Computed values

At the DFT-HSE06 level, a regular As-As bond with added 2 H near the interface of Al2O3 on As-terminated In0.5Ga0.5As(001) (1.2 Å into the In0.5Ga0.5As from interface 2, the lower As-terminated (001) face of In0.5Ga0.5As against Al2O3) (remark: one site in one model; one charge is only metastable; the passivant doesn't stay bonded at the defect; includes a wider rearrangement of the stack; its depth differs with its charge; this method missed its lab check) shows an E$_t$ − E$_v$ (+2/+1), In$_{0.5}$Ga$_{0.5}$As of -0.33 eV and an E$_t$ − E$_v$ (+2/0), In$_{0.5}$Ga$_{0.5}$As of -0.43 eV.
At the DFT-r2SCAN level, an interstitial Zr atom (Zr$_{i}$) in cubic Sc$_2$O$_3$ (Ia$\bar{3}$) (in the lowest form on its migration path) (remark: not checked against measurements) shows a lowest principal elastic dipole moment at charge +4 and E$_F$ = E$_v$ (positive sign: defect expands the lattice) of 17.3 eV, a median eigenvalue of P$_{ij}$ for q = +4 and E$_F$ = E$_v$ (positive = lattice expansion) of 18.5 eV and a largest principal value of the elastic dipole tensor in charge state +4 with the Fermi level at the VBM (positive for lattice expansion) of 21.5 eV.
At the RPBE ΔSCF on r2SCAN+rVV10 geometries level, a C atom (bonded to H and 2 C, and to Ir of the surface; one of 4 alike) of intact adsorbed benzotriazole on clean (111) surface of iridium (coverage 0.98 per nm²) (remark: not checked against measurements) shows a core-level C 1s binding-energy shift (relative to C bonded to H and 2 C in gaseous benzotriazole, a mean over 4 such atoms, after adding the adsorbate-free surface's work function) of -0.73 eV.
At the HSE06-D3(BJ)//r2SCAN+rVV10 level, the etch step (*NH)2(*O)SiF + HF(g) + NH3(g) → (*NH)(*O)SiF2 + *NH2 + NH3(g) (HF breaking the Si-N back bond, with NH3 as the proton's relay) on a-Si$_2$N$_2$O (1.7 NH$_2$ nm⁻², 3.4 OH nm⁻², 3.4 NH nm⁻²) (at the Si that starts bonded to F at 1.59, O at 1.64, N at 1.69 and N at 1.71 Å, whose 1.71 Å bond breaks, 1.18 nm² cell) (remark: not checked against measurements; a proton is already shared or passed in the adsorbed state; one patch of a glass that a learned potential made; one site of one small amorphous model; the surface is metastable, as it has a lower form) shows an E$_{coads}$ (both molecules before reaction, negative when bound) of -1.54 eV.
According to DFT-PBEsol, the band of the Ga-O stretch of OH bonded to Ga and Ti (one mode per cell) at the reacting site after the step O-H* + TiCl4 → O-TiCl3* + HCl on amorphous InGaZnO$_4$ surface carrying 6.9 × 10¹⁴ OH/cm² (1.2 nm² cell) (remark: one small patch, and a learned potential made the glass; the product may have lower forms) has a mean bond distance of the stretching bonds of 1.945 Å.
At the harmonic transition-state theory on rev-vdW-DF2 level, the reaction SiClI2* → SiI2* + Cl* on Si-terminated Mo5Si3(110) (remark: this method missed its lab check on barriers) shows a lg(k$_{fwd}$/s⁻¹) at 200 °C of 6.5, a lg(k$_{fwd}$/s⁻¹) at 300 °C of 7.6, a lg(k$_{fwd}$/s⁻¹) at 400 °C of 8.3 and a log10 of the reverse rate constant in s⁻¹ at 300 °C, per site at unit coverages of 1.7.
According to r2SCAN+rVV10, non-polar orthorhombic Hf$_{0.5}$Zr$_{0.5}$O$_2$ (space group Pbcn) co-doped with 6.25 cat.% Sr and 12.5 cat.% Ta (stress-free, one quasi-random Hf13Zr13Ta4Sr2O64 cell) has a mean Bader net atomic charge on tantalum of 3.04 e, a mean Bader net atomic charge on hafnium of 2.73 e, a mean Bader net atomic charge on zirconium of 2.69 e, a mean Bader net atomic charge on strontium of 1.61 e and a mean Bader net atomic charge on oxygen of -1.34 e.
At the HSE06 ΔSCF on r2SCAN+rVV10 geometries level, a surface Hf atom (bonded to 3 O, 4 F and H; 2.2 Å below the adsorbate-free surface's top heavy atom) beside intact adsorbed trisilylamine on fluorinated monoclinic HfO2(-111), with 18.3 F per nm² (coverage 0.76 per nm²) (remark: its lab check passed, but had no case like this; the surface is metastable, as it has a lower form; a bond of the surface opens; less sure, as electrons probably drifted into a level that the hole pulls down; less sure for a transition metal in a compound) shows a Hf 4f7/2 relative binding energy (substrate line set to zero) of 0.83 eV.
According to HSE06 on r2SCAN+rVV10 geometries, single-layer GaSe stacked on polar single-layer Al$_2$Se$_3$ with the α-In$_2$Se$_3$ structure (1×1 on 1×1 cells, the polar layer strained to fit, the polar layer's dipole towards GaSe, which lies on its fourfold side) (remark: not checked against measurements) has a computed electronic band gap of 1.85 eV.
According to transition-state theory on rev-vdW-DF2//r2SCAN+rVV10, the reaction N-H* + Al2Me6 → N-Al2Me5* + CH4 (first ligand exchange) on β-Si$_3$N$_4$(0001) terminated with 6.0 NH$_2$ and 6.0 NH groups per nm² (1.50 nm² cell) (remark: r2SCAN+rVV10 missed its lab check on barriers; a lower path may exist) has a lg(k/s⁻¹) for passage over the barrier from the adsorbed state at 100 °C of -3.0, a lg(k/s⁻¹) for passage over the barrier from the adsorbed state at 200 °C of 0.4, a lg(k/s⁻¹) for passage over the barrier from the adsorbed state at 300 °C of 2.6 and a lg(k/s⁻¹) for passage over the barrier from the adsorbed state at 400 °C of 4.2.
At the DFT-HSE06 level, Fe on Ga's site next to Li on Ga's site in wurtzite GaN (P63mc) (charge 0, spin 5/2, about C1 symmetry, nucleus: Ga with 4 N at 1.93 to 1.95 Å, 4.51 Å from the atom with the most spin) (remark: the ground state is unsure; may be spin-contaminated; the isotropic part lacks core polarization) shows an isotropic hf interaction constant a of ⁶⁹Ga of -21.0 MHz and a ⁶⁹Ga anisotropic hyperfine parameter b (A∥ = a + 2b) of 0.27 MHz.
According to r2SCAN with HSE06 band edges, Rh incorporated on the Ga sublattice (Rh$_{Ga}$) in ordered Ga$_{0.875}$Al$_{0.125}$As (F$\bar{4}$3m) (an ordered alloy, on the 4a site with 4 As neighbours at a mean 2.46 Å) has a ZPL position for hole capture by a center of charge -1 of 0.86 eV.
According to rev-vdW-DF2, the band of the C-C stretch of CH3 bonded to C (mixed with the N-C stretch of CH2 bonded to C and N; N-C stretch of CH3 bonded to N; the 2nd highest in wavenumber of 3 such; one mode per cell) at the reacting site after the step Hf(NEtMe)4 → Hf(NEtMe)3* + NEtMe* on clean Si(100)-p(2×2) with buckled dimers (1.2 nm² cell) (remark: not checked against measurements; the product may have lower forms) has an infrared intensity I$_⊥$ (per cell, field perpendicular to the surface plane) of 5.5 km/mol.
At the rev-vdW-DF2 level, the reaction SiH3Cl* → SiH3* + Cl* on Si-terminated CoSi2(111) precovered with 5.4 Co per nm² (1.12 nm² cell) (remark: this method missed its lab check on clean surfaces' barriers; the barrier may be too low, as DFT didn't follow the whole path) shows a reverse reaction barrier with respect to separately adsorbed products of 1.04 eV and a transition-state energy referenced to the vapour-phase reactant of -1.77 eV.
At the RPBE at r2SCAN's lattice level, the H–vacancy complex (H$_{i}$–V$_{P}$) in 3C-GaP (charge 0, C2v symmetry, local vibrational mode: the 2nd highest of 3, a bend or wag of H across its bonds to Ga and Ga) (remark: the cell may be too small; may depend on the cell's size and k-points) shows a harmonic frequency ω of 728 cm^-1.
At the RPBE//r2SCAN+rVV10 level, the ligand transfer F* + AlCl(CH3)2 → CH3* + AlFCl(CH3), which hands CH3 to a top Al atom (originally bonded to 3 O and 3 F; already with 1 CH3 in place of as many F) on fluorinated α-Al2O3(0001), with 15.3 F per nm² (1.37 nm² cell) (remark: r2SCAN+rVV10 missed its lab check on barriers; a lower path may exist; a surface atom is also pulled from its site; other bonds change too; the product has a lower form) shows an effective barrier including desorption, defined as the largest rise from any state to a later state of 1.79 eV.